Simulation summary

When Be1 O2 Zn1 (I-42d) is calculated with Boltzmann equation in r²SCAN, the lattice thermal conductivity anisotropy ratio κ_max/κ_min at room temperature (BTE, r2SCAN) is 1.20, the 300 K lattice thermal conductivity (LTC) in the lowest-κ direction from r2SCAN Boltzmann transport calculations is 23.44 W m-1 K-1, the r2SCAN average phonon linewidth-to-frequency ratio at room temperature is 0.9 % and the direction-averaged lattice contribution to the thermal conductivity at room temperature from Boltzmann transport theory at the r2SCAN level is 26.59 W m-1 K-1.
We ran Boltzmann equation in r²SCAN+rVV10 on ordered Mg0.5Cd0.5Te (P-4m2) and found that its lattice thermal conductivity anisotropy ratio κ_max/κ_min at room temperature (BTE, r2SCAN) is 1.14, its 300 K lattice thermal conductivity (LTC) in the lowest-κ direction from r2SCAN Boltzmann transport calculations is 4.85 W m-1 K-1, its mean fractional phonon linewidth ⟨Γ/ω⟩ at room temperature from vdW-corrected r²SCAN is 1.3 % and its direction-averaged lattice contribution to the thermal conductivity at room temperature from Boltzmann transport theory at the r2SCAN level is 5.29 W m-1 K-1.
When In1 Pt2 Se3 (P-3m1) is calculated with Boltzmann equation in r²SCAN (remark: without scattering by electrons; metallic, and in good metals electrons carry most of the heat; the lattice part leaves out scattering by electrons, so may be too high), the lattice thermal conductivity anisotropy ratio κ_max/κ_min at room temperature (BTE, r2SCAN) is 3.26, the 300 K lattice thermal conductivity (LTC) in the lowest-κ direction from r2SCAN Boltzmann transport calculations is 0.93 W m-1 K-1 and the r²SCAN-calculated mean κph at room temperature is 2.3 W m-1 K-1.
We ran Boltzmann equation in r²SCAN on Mg2 S3 Zn1 (Cc) and found that its lattice thermal conductivity anisotropy ratio κ_max/κ_min at room temperature (BTE, r2SCAN) is 1.20, its 300 K lattice thermal conductivity (LTC) in the lowest-κ direction from r2SCAN Boltzmann transport calculations is 11.64 W m-1 K-1, its average phonon broadening relative to mode frequency at room temperature from the BTE with the r2SCAN functional is 0.87 % and its r²SCAN-calculated mean κph at room temperature is 12.8 W m-1 K-1.
When FeSi-type OsSi is calculated with Boltzmann equation in r²SCAN, the lattice thermal conductivity anisotropy ratio κ_max/κ_min at room temperature (BTE, r2SCAN) is 1.00, the 300 K lattice thermal conductivity (LTC) in the lowest-κ direction from r2SCAN Boltzmann transport calculations is 18.04 W m-1 K-1, the r2SCAN average phonon linewidth-to-frequency ratio at room temperature is 0.5 % and the direction-averaged lattice contribution to the thermal conductivity at room temperature from Boltzmann transport theory at the r2SCAN level is 18.04 W m-1 K-1.
We ran Boltzmann equation in r²SCAN on Mg5SeS4 (I4/mmm) and found that its lattice thermal conductivity anisotropy ratio κ_max/κ_min at room temperature (BTE, r2SCAN) is 1.46, its 300 K lattice thermal conductivity (LTC) in the lowest-κ direction from r2SCAN Boltzmann transport calculations is 5.80 W m-1 K-1, its r2SCAN average phonon linewidth-to-frequency ratio at room temperature is 2.1 % and its direction-averaged lattice contribution to the thermal conductivity at room temperature from Boltzmann transport theory at the r2SCAN level is 7.59 W m-1 K-1.
When Al1 S1 Tm2 (Cmcm) is calculated with Boltzmann equation in r²SCAN (remark: without scattering by electrons; metallic, and in good metals electrons carry most of the heat; the lattice part leaves out scattering by electrons, so may be too high), the lattice thermal conductivity anisotropy ratio κ_max/κ_min at room temperature (BTE, r2SCAN) is 1.77, the 300 K lattice thermal conductivity (LTC) in the lowest-κ direction from r2SCAN Boltzmann transport calculations is 5.71 W m-1 K-1 and the r²SCAN-calculated mean κph at room temperature is 8.15 W m-1 K-1.
When Gd2 O4 Sr1 (Pnma) is calculated with Boltzmann equation in r²SCAN (remark: without scattering by spins), the lattice thermal conductivity anisotropy ratio κ_max/κ_min at room temperature (BTE, r2SCAN) is 2.44, the lattice thermal conductivity along the least conductive direction at room temperature (r2SCAN) is 2.06 W m-1 K-1 and the direction-averaged lattice contribution to the thermal conductivity at room temperature from Boltzmann transport theory at the r2SCAN level is 3.08 W m-1 K-1.
We ran Boltzmann equation in r²SCAN+rVV10 on defect chalcopyrite MnGa2Se4 (remark: without scattering by spins) and found that its lattice thermal conductivity anisotropy ratio κ_max/κ_min at room temperature (BTE, r2SCAN) is 1.42, its 300 K lattice thermal conductivity (LTC) in the lowest-κ direction from r2SCAN Boltzmann transport calculations is 5.35 W m-1 K-1 and its direction-averaged lattice thermal conductivity κL at room temperature from dispersion-corrected r2SCAN is 6.09 W m-1 K-1.
We ran Boltzmann equation in r²SCAN+rVV10 on Cr3 Mg2 S8 Sc1 (R-3m) (remark: without scattering by spins) and found that its lattice thermal conductivity anisotropy ratio κ_max/κ_min at room temperature (BTE, r2SCAN) is 1.04, its 300 K lattice thermal conductivity (LTC) in the lowest-κ direction from r2SCAN Boltzmann transport calculations is 15.20 W m-1 K-1 and its direction-averaged lattice thermal conductivity κL at room temperature from dispersion-corrected r2SCAN is 15.38 W m-1 K-1.
When S1 Se2 Zn3 (Cc) is calculated with Boltzmann equation in r²SCAN, the lattice thermal conductivity anisotropy ratio κ_max/κ_min at room temperature (BTE, r2SCAN) is 1.14, the 300 K lattice thermal conductivity (LTC) in the lowest-κ direction from r2SCAN Boltzmann transport calculations is 13.71 W m-1 K-1, the average phonon broadening relative to mode frequency at room temperature from the BTE with the r2SCAN functional is 1.20 %, the direction-averaged lattice contribution to the thermal conductivity at room temperature from Boltzmann transport theory at the r2SCAN level is 14.52 W m-1 K-1 and the isotropically averaged lattice contribution to the thermal conductivity for a crystallite size of 20 nm at room temperature (DFT, r2SCAN) is 2.84 W m-1 K-1.
When Ca1 Gd2 O4 (Fd-3m) is calculated with Boltzmann equation in r²SCAN (remark: without scattering by spins), the lattice thermal conductivity anisotropy ratio κ_max/κ_min at room temperature (BTE, r2SCAN) is 1.00, the 300 K lattice thermal conductivity (LTC) in the lowest-κ direction from r2SCAN Boltzmann transport calculations is 12.12 W m-1 K-1 and the r²SCAN-calculated mean κph at room temperature is 12.12 W m-1 K-1.
When MgZnSeS (P3m1) is calculated with Boltzmann equation in r²SCAN+rVV10, the lattice thermal conductivity anisotropy ratio κ_max/κ_min at room temperature (BTE, r2SCAN) is 1.39, the 300 K lattice thermal conductivity (LTC) in the lowest-κ direction from r2SCAN Boltzmann transport calculations is 13.65 W m-1 K-1, the mean fractional phonon linewidth ⟨Γ/ω⟩ at room temperature from vdW-corrected r²SCAN is 1.0 % and the direction-averaged lattice contribution to the thermal conductivity at room temperature from Boltzmann transport theory at the r2SCAN level is 17.15 W m-1 K-1.
We ran Boltzmann equation in r²SCAN on Cr1 Fe1 O6 Te1 (P42nm) (remark: without scattering by spins) and found that its lattice thermal conductivity anisotropy ratio κ_max/κ_min at room temperature (BTE, r2SCAN) is 1.08, its lattice thermal conductivity along the least conductive direction at room temperature (r2SCAN) is 20.32 W m-1 K-1 and its direction-averaged lattice contribution to the thermal conductivity at room temperature from Boltzmann transport theory at the r2SCAN level is 20.84 W m-1 K-1.
We ran Boltzmann equation in r²SCAN on Fe1 Mn2 O6 Ta1 (R3) (remark: without scattering by spins) and found that its lattice thermal conductivity anisotropy ratio κ_max/κ_min at room temperature (BTE, r2SCAN) is 1.03, its 300 K lattice thermal conductivity (LTC) in the lowest-κ direction from r2SCAN Boltzmann transport calculations is 4.26 W m-1 K-1 and its direction-averaged lattice contribution to the thermal conductivity at room temperature from Boltzmann transport theory at the r2SCAN level is 4.29 W m-1 K-1.
We ran Boltzmann equation in r²SCAN on As7 Bi1 Ga8 (F-43m) and found that its lattice thermal conductivity anisotropy ratio κ_max/κ_min at room temperature (BTE, r2SCAN) is 1.00, its 300 K lattice thermal conductivity (LTC) in the lowest-κ direction from r2SCAN Boltzmann transport calculations is 18.44 W m-1 K-1, its average phonon broadening relative to mode frequency at room temperature from the BTE with the r2SCAN functional is 0.53 % and its direction-averaged lattice contribution to the thermal conductivity at room temperature from Boltzmann transport theory at the r2SCAN level is 18.44 W m-1 K-1.
We ran Boltzmann equation in r²SCAN on Mg3 S2 Se1 (Cc) and found that its lattice thermal conductivity anisotropy ratio κ_max/κ_min at room temperature (BTE, r2SCAN) is 1.22, its 300 K lattice thermal conductivity (LTC) in the lowest-κ direction from r2SCAN Boltzmann transport calculations is 12.11 W m-1 K-1, its average phonon broadening relative to mode frequency at room temperature from the BTE with the r2SCAN functional is 0.68 % and its r²SCAN-calculated mean κph at room temperature is 13.4 W m-1 K-1.
We ran Boltzmann equation in r²SCAN on Sc2InO (Cmcm) (remark: without scattering by electrons; metallic, and in good metals electrons carry most of the heat; the lattice part leaves out scattering by electrons, so may be too high) and found that its lattice thermal conductivity anisotropy ratio κ_max/κ_min at room temperature (BTE, r2SCAN) is 2.91, its 300 K lattice thermal conductivity (LTC) in the lowest-κ direction from r2SCAN Boltzmann transport calculations is 4.74 W m-1 K-1 and its r²SCAN-calculated mean κph at room temperature is 10.41 W m-1 K-1.
We ran Boltzmann equation in r²SCAN on Cl1 Mn1 Sb1 Se2 (C2/m) (remark: without scattering by spins) and found that its lattice thermal conductivity anisotropy ratio κ_max/κ_min at room temperature (BTE, r2SCAN) is 3.42, its 300 K lattice thermal conductivity (LTC) in the lowest-κ direction from r2SCAN Boltzmann transport calculations is 0.64 W m-1 K-1 and its r²SCAN-calculated mean κph at room temperature is 1.27 W m-1 K-1.
When ordered Cd0.5Zn0.5Se (P-4m2) is calculated with Boltzmann equation in r²SCAN+rVV10, the lattice thermal conductivity anisotropy ratio κ_max/κ_min at room temperature (BTE, r2SCAN) is 1.14, the 300 K lattice thermal conductivity (LTC) in the lowest-κ direction from r2SCAN Boltzmann transport calculations is 6.05 W m-1 K-1, the mean fractional phonon linewidth ⟨Γ/ω⟩ at room temperature from vdW-corrected r²SCAN is 1.9 % and the direction-averaged lattice contribution to the thermal conductivity at room temperature from Boltzmann transport theory at the r2SCAN level is 6.63 W m-1 K-1.
We ran Boltzmann equation in r²SCAN on Ag1 Cu1 Sn1 Te4 Zn1 (I-4) (remark: without scattering by electrons) and found that its lattice thermal conductivity anisotropy ratio κ_max/κ_min at room temperature (BTE, r2SCAN) is 1.20, its 300 K lattice thermal conductivity (LTC) in the lowest-κ direction from r2SCAN Boltzmann transport calculations is 3.04 W m-1 K-1 and its direction-averaged lattice contribution to the thermal conductivity at room temperature from Boltzmann transport theory at the r2SCAN level is 3.45 W m-1 K-1.
When Ag1 Te4 Y5 (I4/m) is calculated with Boltzmann equation in r²SCAN (remark: without scattering by electrons; metallic, and in good metals electrons carry most of the heat; the lattice part leaves out scattering by electrons, so may be too high), the lattice thermal conductivity anisotropy ratio κ_max/κ_min at room temperature (BTE, r2SCAN) is 1.38, the 300 K lattice thermal conductivity (LTC) in the lowest-κ direction from r2SCAN Boltzmann transport calculations is 10.78 W m-1 K-1 and the r²SCAN-calculated mean κph at room temperature is 12.1 W m-1 K-1.
We ran Boltzmann equation in r²SCAN on Cu2 Hg1 In2 S5 (Cm) (remark: without scattering by electrons) and found that its lattice thermal conductivity anisotropy ratio κ_max/κ_min at room temperature (BTE, r2SCAN) is 1.94, its 300 K lattice thermal conductivity (LTC) in the lowest-κ direction from r2SCAN Boltzmann transport calculations is 1.15 W m-1 K-1 and its r²SCAN-calculated mean κph at room temperature is 1.55 W m-1 K-1.
We ran Boltzmann equation in r²SCAN on F6 Li2 V1 (P42/mnm) (remark: without scattering by spins) and found that its lattice thermal conductivity anisotropy ratio κ_max/κ_min at room temperature (BTE, r2SCAN) is 1.25, its 300 K lattice thermal conductivity (LTC) in the lowest-κ direction from r2SCAN Boltzmann transport calculations is 2.32 W m-1 K-1 and its r²SCAN-calculated mean κph at room temperature is 2.71 W m-1 K-1.